| Compound | System | Theory | Remark | r(Cl–Hf) for the newly formed bond, product [Å] | r(Nb–O) for the newly formed bond, product [Å] |
|---|---|---|---|---|---|
| bare amorphous HfO2 | ligand transfer O* + NbCl5 → O-NbCl4* + Cl*, which hands Cl to a top Hf atom (originally bonded to 5 O), 1.19 nm² cell | r²SCAN+rVV10 | one patch of a glass that a learned potential made | 2.39 | 1.80 |